Simulation summary

ferroelectric orthorhombic HfO2, vacancy-F pair (Va_O–F_O), charge 0, spin 1/2, on the O site with 3 Hf at a mean 2.10 Å and the O site with 4 Hf at a mean 2.18 Å, about C1 symmetry / HSE (remark: the electron may be partly the host's own) / total fluorine spin population 0.05 electrons / total hafnium spin population 0.69 electrons / total oxygen spin population 0.26 electrons
ordered Hf0.5Zr0.5O2 in Pc, No. 7, Si-F pair (Si_Hf–F_O), polar orthorhombic phase, Hf and Zr in alternate (001) planes, charge 0, spin 1/2, on the O site with 2 Hf and 1 Zr at a mean 2.11 Å, about C1 symmetry / PBEsol on HSE06 geometries (remark: this charge is never the stable one) / total fluorine spin population 0.04 electrons / total hafnium spin population 0.03 electrons / total oxygen spin population 0.32 electrons / total silicon spin population 0.55 electrons / total zirconium spin population 0.06 electrons
MgO in Fm-3m, F on O's site next to Sc on Mg's site, charge 0, spin 1, about Cs symmetry / r2SCAN on HSE06 geometries (remark: the ground state is unsure) / total fluorine spin population 0.16 electrons / total magnesium spin population 0.51 electrons / total oxygen spin population 0.39 electrons / total scandium spin population 0.94 electrons